Calculated properties

Crystal; Space group; Case; Method; Remark; Result
beta-Ga2O3; C2/m; Ti on Ga's site next to interstitial O, in its lowest form at each charge; DFT (r2SCAN); "the pair may not be bound; the supercell may bias an open shell's anisotropy; not checked against measurements"; "lowest of the three principal elastic dipole components, charge +2, Fermi level pinned to the VBM (positive = lattice dilation) 6.8 eV; median eigenvalue of P_ij for q = +2 and E_F = E_v (positive = lattice expansion) 11.3 eV; P_max(q = +2, E_F = E_VBM), largest eigenvalue of the elastic dipole tensor (positive = expansion) 13.0 eV"
low-density a-InGaZnO4 (ρ = 5.53 g/cm³); -; "O atom (bonded to 3 In and 1 Zn; 2.95 Å from the defect) at interstitial H (charge +1; as a hydroxyl; nearest metals Zn at 2.5 Å, Ga at 2.7 Å, In at 2.8 Å, Zn at 2.9 Å and Zn at 3.0 Å)"; DFT (r2SCAN); "not checked against measurements; a learned potential made the glass; without the cell's charged background, about 0.2 eV higher per unit of positive charge; with the core hole its sign may differ"; "initial-state contribution to the O 1s binding energy shift from the average over O atoms in the defect-free film 0.09 eV; O 1s binding energy shift without final-state effects, relative to the same atom in the absence of the defect 0.17 eV"
O vacancy holding one H in amorphous In-Zn oxide (In:Zn = 2:1); -; per-site values, averaged; DD-PBE0 + transition-state theory with r2SCAN prefactors; "a learned potential made the glass; not checked against measurements; in r2SCAN it would probably ionise first at some sites"; "common logarithm of the jump frequency in s⁻¹, lowest-barrier step from H on a metal to a hydroxyl group, charge +1, 100 °C -2.1; common logarithm of the jump frequency in s⁻¹, lowest-barrier step from H on a metal to a hydroxyl group, charge +1, 250 °C 2.2; common logarithm of the jump frequency in s⁻¹, lowest-barrier step from H on a metal to a hydroxyl group, charge +1, 400 °C 4.7"
AlN(10-10), with one NH2 on each top Al and one H on each top N, after replacing 4.3 NH2 per nm² by F; -; reaction NH2(surface) + 1/2 F2(g) → F(surface) + 1/2 N2(g) + H2(g), 0.93 nm² cell; rev-vdW-DF2//r2SCAN+rVV10; not checked against measurements; mean energy change of the reaction on going from zero to this coverage -3.16 eV
B–N bond cleavage in adsorbed BN, leaving B* and N*, on NiSi2(111) with Si termination; -; -; rev-vdW-DF2; not checked against measurements; ΔE_r (each adsorbed species calculated separately) 2.01 eV
RhAl; Pm-3m; free-standing 0.63 nm thick (110) film, 3 atomic layers, with 8 N atoms/nm² adsorbed in an ordered layer on the top face, 300 K, current along [001], by projection on atomic spheres; DFT (r2SCAN); "magnetic here, unlike the bulk, perhaps spuriously; functionals differ widely on its moments; the adsorbed layer is unstable against desorbing as molecules"; "ballistic conductance fraction on the N adatoms 9.9 %; fraction of the ballistic conductance carried by layer 1 from the top (Al/Rh) 34.1 %; fraction of the ballistic conductance carried by layer 2 from the top (Al/Rh) 25.8 %; fraction of the ballistic conductance carried by layer 3 from the top (Al/Rh) 30.2 %"
a free-standing (111) film of 3 cation layers cut from monoclinic (P21/c) ZrO2; -; bare; r2SCAN+rVV10; not checked against measurements; cation-plane spacing d(1–2), numbered from the outermost plane, mean of top and bottom 2.829 Å
process e⁻ + Ir(SiH3)(CO) → Ir(SiH3)⁻ + CO (DEA, gas phase); -; -; ωB97M-V//ωB97X-D3(BJ); not checked against measurements; thermodynamic threshold (T = 0 K) 0.39 eV
hydroxylated monoclinic HfO2(-111), with 2.3 terminal OH and 2.3 bridging OH per nm²; -; "O atom (bonded to C, and to Hf of the surface; accepting an H bond from O) of intact adsorbed acetylacetone (enol), coverage 0.76 per nm²"; HSE06 ΔSCF on r2SCAN+rVV10 geometries; "its lab check passed, but had no case like this; at best metastable, as a reacted form is lower; a bond of the surface opens"; "O 1s BE (vs. E_vac of the adsorbate-free surface, one-point calibration to experiment) 536.08 eV; O 1s core-level shift with respect to the substrate line 0.88 eV"
free pair of neutral rhodium and tantalum atoms; -; lowest electronic state identified; scalar-relativistic r2SCAN; -; "HOMO energy at 0.8 Å -4.54 eV; HOMO energy at 0.9 Å -4.53 eV; HOMO energy at 1 Å -4.40 eV; HOMO energy at 1.1 Å -4.27 eV; HOMO energy at 1.2 Å -3.87 eV; HOMO energy at 1.3 Å -3.63 eV"
W; Im-3m; Mn on W's site at the 1/2⟨111⟩ screw dislocation, Burgers vector 1/2⟨111⟩, line along ⟨111⟩, one defect per 8.2 Å of line; r2SCAN on PBEsol geometries; this method missed its lab check; E_b to the dislocation, positive if attractive 0.49 eV
adsorbed CO on Pt(111); -; -; detailed balance with unit sticking on optB88-vdW//rev-vdW-DF2; the same calculation in rev-vdW-DF2 missed its lab check on binding energies; "common logarithm of the desorption rate coefficient k_des in s⁻¹ at 200 °C -2.6; common logarithm of the desorption rate coefficient k_des in s⁻¹ at 300 °C 0.7; common logarithm of the desorption rate coefficient k_des in s⁻¹ at 400 °C 2.9"